Calculated properties

[PBEsol] molybdenum (Mo) in Im-3m, [001] step on the (110) surface, vicinal (320), 11.1 Å terraces, step height 1 ML, no reconstruction, Mo site with CN = 11 for r_cut = 3.25 Å: outward displacement from the bulk position normal to the vicinal surface = -0.01 angstrom, average relative bond-length change Δd/d_bulk = -0.3 %, centroid of the occupied d-projected DOS with respect to E_F = -2.26 eV
[r2SCAN] Al5Mo in R-3c, antisite Al on the Mo sublattice (Al_Mo): defect relaxation volume (192-site supercell) = 5.7 Å³, shortest defect–Al distance = 2.73 angstrom
[HSE06 (relaxed in HSE06) + transition-state theory with r2SCAN prefactors] interstitial H in amorphous In-Ga-Zn-O with an In:Ga:Zn atomic ratio of 2:1:2 (remark: a learned potential made the glass; the activation energy is too high, to judge by measurements): standard deviation over samples of the activation energy of the defect's diffusivity at charge +1, 100 to 400 °C = 0.20 eV
[rev-vdW-DF2] pseudomorphic Nb/TiN(111) with a clean, Ti-terminated substrate (remark: the same calculation in r2SCAN+rVV10 missed its lab check on wetting; the slab's magnetism may be an artefact): wetting energy per atom for monolayer 1 (relative to unstrained bulk metal, negative if wetting is favorable) = 0.17 eV, incremental formation energy per atom of layer 2 vs. unstrained bulk metal = 0.04 eV, incremental formation energy per atom of layer 3 vs. unstrained bulk metal = 0.08 eV, first-monolayer wetting energy per unit area relative to the bulk metal (negative = wetting) = 0.36 J m-2
[scalar-relativistic Hartree-Fock] single gas-phase pair of neutral Sb and Ta atoms, lowest electronic state found, relative to the separated-atom limit (remark: not checked against measurements): pair potential V(r) at r = 0.9 Å = 455.7 eV, pair potential V(r) at r = 1 Å = 292.1 eV
[transition-state theory on PBEsol with r2SCAN+rVV10's prefactor] single W adatom on Cu(111) with 0.25 ML In substituted into the top layer (remark: not checked against measurements; the adatom is metastable, as it's lower once it enters or rearranges the surface; functionals disagree on its spin; the added element's arrangement is assumed; the prefactor is assumed, and may be tenfold off): rate per path of the adatom exchange mechanism with a surface-layer atom at 25 °C = 0.018 s⁻¹, rate per path of the adatom exchange mechanism with a surface-layer atom at 100 °C = 12 s⁻¹, rate per path of the adatom exchange mechanism with a surface-layer atom at 250 °C = 19000 s⁻¹, rate per path of the adatom exchange mechanism with a surface-layer atom at 400 °C = 1.1e+06 s⁻¹
[a collision-limit estimate on ωB97M-V//PBE0-D3(BJ)] the gas-phase reaction Ta(NtBu)Et3 → Ta(NtBu)Et2 + Et (remark: not checked against measurements): upper bound on log10(k∞/s⁻¹) at 200 °C = -15.0, upper bound on log10(k∞/s⁻¹) at 300 °C = -9.0, upper bound on log10(k∞/s⁻¹) at 400 °C = -4.7
[HSE06 on r2SCAN+rVV10 geometries] monoclinic (P21/c) Hf0.5Zr0.5O2 with La on 12.5% of the cation sites, Ge on 6.25% of the cation sites and compensating vacancies on 3.12% of the O sites, stress-free, one quasi-random Hf13Zr13La4Ge2O62 cell (remark: not checked against measurements): energy above the polar orthorhombic phase (Pca2_1) = 3.3 meV per formula unit
[rev-vdW-DF2] otherwise H-covered Si(110), band of the wag of SbH2 bonded to Si (mixed with the motion of the slab's own bonds; one mode per cell) at the reacting site after the step SbH3(g) → SbH2* + H* (at two bonded surface atoms (bare Si and bare Si)), 1.3 nm² cell (remark: the product may have lower forms): harmonic frequency = 508 1/cm
[r2SCAN] Cl substituting for Si at the (113) twin boundary in C54 TiSi2, 1.4 solute atoms per nm², with a the shortest axis and c the longest (remark: not checked against measurements): E_seg (best site, relative to the matching site in bulk TiSi2, negative if bound) = -0.94 eV
[r2SCAN+rVV10] free-standing (011) slab of polar orthorhombic (Pca21) HfO2 with 12 cation layers, spontaneous polarization along c, (1×2) supercell, 1 O²⁻/74 Å² shifted from the − face to the + face (remark: not checked against measurements): relative polar displacement (film center/bulk, along P_bulk) = 105 %, in-plane polar displacement of cations relative to anions at the film centre (magnitude) = 0.207 angstrom, polar cation shift u_⊥ w.r.t. anions (film center, toward the + face) = 0.219 angstrom
[ωB97M-V without VV10//ωB97X-D3(BJ)] gaseous NiO2, name: nickel dioxide (remark: a ground state's spin is unsure): net dipole moment = 0.00 D